Ti6CN [P-31c] / GGA-PBEsol / density of states N(E) averaged over approximately EF ± 0.4 eV 0.944 states/eV per atom
Y4SbBi3 [P2/c] / HSE12s (remark: doubtful) / density of states N(E) averaged over approximately EF ± 0.4 eV 0.099 states/eV per atom
UNCl [P4/nmm], Ta substituting for U, 1 in 8 / optB86b-vdW+U (remark: doubtful) / density of states N(E) averaged over approximately EF ± 0.4 eV 0.104 states/eV per atom / spin polarisation in the vicinity of the Fermi level 95.80 %
BaSr15 [P4/mmm], neutral Sr vacancy (site 1 of 7), 32-atom cell / r²SCAN / density of states N(E) averaged over approximately EF ± 0.4 eV 1.295 states/eV per atom
Co8Al7W [I4/mmm], close pair / r²SCAN / density of states N(E) averaged over approximately EF ± 0.4 eV 0.409 states/eV per atom / spin polarisation in the vicinity of the Fermi level 46.00 % / total spin moment per cell 8.004 μ_B / maximum local spin moment 0.748 μ_B / pair binding energy (negative = bound) -0.284 eV
Zr4AuIn3 [P4/mmm], Hf substituting for Zr (next to 8 In and 4 Zr), 1 in 16 / HSE / density of states N(E) averaged over approximately EF ± 0.4 eV 0.506 states/eV per atom
orthorhombic CuUCsS3 [Cmcm] / r²SCAN / density of states N(E) averaged over approximately EF ± 0.4 eV 0.322 states/eV per atom / spin polarisation in the vicinity of the Fermi level 99.99 % / maximum local spin moment 1.935 μ_B
orthorhombic SnCuScSe2Te [Cmcm], In on the Sn site (In_{Sn}), 1 in every 6 substituted / HSE / density of states N(E) averaged over approximately EF ± 0.4 eV 0.136 states/eV per atom
monoclinic NiRh2YB [P2/m], Cu on the Ni site (Cu_{Ni}), 1 in every 6 substituted / HISS / density of states N(E) averaged over approximately EF ± 0.4 eV 0.199 states/eV per atom
Sc2SbTe [P4/mmm], S substituting for Te, 1 in 8 / DFT-LDA (remark: doubtful) / density of states N(E) averaged over approximately EF ± 0.4 eV 0.499 states/eV per atom
WVS3Se [P3m1] / HSE06+D3(BJ) / density of states N(E) averaged over approximately EF ± 0.4 eV 0.061 states/eV per atom / spin polarisation in the vicinity of the Fermi level 28.92 % / maximum local spin moment 1.123 μ_B
BaSrRhGe [R3m] / r²SCAN / density of states N(E) averaged over approximately EF ± 0.4 eV 0.891 states/eV per atom
orthorhombic NiCoGe4 [Fmmm], neutral Ge interstitial (Ge_{i}), calculated in a cell of 24 atoms / r²SCAN+rVV10 / density of states N(E) averaged over approximately EF ± 0.4 eV 0.392 states/eV per atom
monoclinic Pt2TaSe5Te [Cm], Sb on the Te site (Sb_{Te}), 1 in every 6 substituted / rVV10 / density of states N(E) averaged over approximately EF ± 0.4 eV 0.345 states/eV per atom
TlMnVCl6 [P312], neutral Cl vacancy, 27-atom cell / GGA-PBEsol / density of states N(E) averaged over approximately EF ± 0.4 eV 0.444 states/eV per atom / spin polarisation in the vicinity of the Fermi level 99.99 % / total spin moment per cell 22 μ_B / maximum local spin moment 4.385 μ_B
tetragonal MnInCu2Se4 [I-42m], Mg on the In site (Mg_{In}), 1 in every 4 substituted / GGA-PBEsol / density of states N(E) averaged over approximately EF ± 0.4 eV 0.349 states/eV per atom / spin polarisation in the vicinity of the Fermi level 74.79 % / total spin moment per cell 15 μ_B / maximum local spin moment 3.744 μ_B
Cu2Sb2S5, sheet / r²SCAN+D3(BJ)-ATM / density of states N(E) averaged over approximately EF ± 0.4 eV 0.534 states/eV per atom
tetragonal InAuPd2 [P4/mmm], Zn on the Au site (Zn_{Au}), 1 in every 8 substituted / DFT-LDA / density of states N(E) averaged over approximately EF ± 0.4 eV 0.232 states/eV per atom
tetragonal Ir4La2GeAs3 [P-4m2], Sn on the Ge site (Sn_{Ge}), 1 in every 4 substituted / TASK / density of states N(E) averaged over approximately EF ± 0.4 eV 0.486 states/eV per atom
cubic BiSnAg [F-43m] / WC / density of states N(E) averaged over approximately EF ± 0.4 eV 0.398 states/eV per atom
monoclinic tricopper silicide (Cu3Si) [C2/m] / r²SCAN / density of states N(E) averaged over approximately EF ± 0.4 eV 0.287 states/eV per atom
Ta4W3 [R-3m], Nb substituting for Ta (next to 5 Ta and 3 W), 1 in 16 / mBEEF / density of states N(E) averaged over approximately EF ± 0.4 eV 0.842 states/eV per atom
rhombohedral Co3Nb [R-3m] / GGA-PBEsol / density of states N(E) averaged over approximately EF ± 0.4 eV 1.092 states/eV per atom / G_VRH 136.5 GPa / VRH-averaged elastic modulus E 349.3 GPa / elastic stiffness constant C11 454.1 GPa / elastic stiffness constant C12 177.2 GPa / elastic stiffness constant C13 154.8 GPa
hexagonal Y2PTe [P6_3/mmc] / r²SCAN / density of states N(E) averaged over approximately EF ± 0.4 eV 0.373 states/eV per atom
trigonal RhZr6As2 [P31m], neutral interstitial N atom (N_{i}), calculated in a cell of 27 atoms / mBEEF / density of states N(E) averaged over approximately EF ± 0.4 eV 0.649 states/eV per atom
Y4Ag3Zn [P4/mmm] / GGA-PBEsol / density of states N(E) averaged over approximately EF ± 0.4 eV 0.860 states/eV per atom
tetragonal Ni4PtFe3 [I4/mmm], neutral Ni on the Pt site (Ni_{Pt}), calculated in a cell of 32 atoms / GGA-PBEsol / density of states N(E) averaged over approximately EF ± 0.4 eV 0.850 states/eV per atom / spin polarisation in the vicinity of the Fermi level -55.44 % / total spin moment per cell 45.86 μ_B / maximum local spin moment 2.831 μ_B
orthorhombic ordered Sr0.75Ca0.25FeO3 [Amm2], Ba on the Sr site (Ba_{Sr}) (site 3 of 3), 1 in every 6 substituted / r²SCAN / density of states N(E) averaged over approximately EF ± 0.4 eV 0.166 states/eV per atom / spin polarisation in the vicinity of the Fermi level -5.57 % / total spin moment per cell 30.68 μ_B / maximum local spin moment 3.274 μ_B
Nb3MoS7Se [R3m] / HLE17 / density of states N(E) averaged over approximately EF ± 0.4 eV 0.583 states/eV per atom
1T-niobium(IV) selenide [P-3m1] / HSE / density of states N(E) averaged over approximately EF ± 0.4 eV 0.458 states/eV per atom
tetragonal Ni4IrLa2Sb3 [P-4m2], neutral La monovacancy (V_{La}), calculated in a cell of 30 atoms / GAM / density of states N(E) averaged over approximately EF ± 0.4 eV 0.987 states/eV per atom
trigonal Sn6InAu5 [P-3m1] / GGA-PBEsol / density of states N(E) averaged over approximately EF ± 0.4 eV 0.413 states/eV per atom